Computed values

At the r²SCAN level, a (11-21)-oriented surface of YCuIn (space group P-62m) (remark: on the YCu side of (11−21), C next to Cu and Y, O to Y) shows a r2SCAN activation energy for dissociation of adsorbed CO<sub>2</sub> of 0.78 eV and a DFT-r2SCAN transition-state energy for bond cleavage in CO<sub>2</sub> of -1.56 eV.
At the r²SCAN level, the (111) surface of YIn2Sn (space group P4/mmm) (remark: on (111), C next to In, O to In and Y) shows a r2SCAN activation energy for dissociation of adsorbed CO<sub>2</sub> of 0.79 eV, a DFT-r2SCAN reaction barrier for CO<sub>2</sub> dissociation starting from the free molecule and clean surface of 0.467 eV and a DFT-r2SCAN transition-state energy for bond cleavage in CO<sub>2</sub> of 0.47 eV.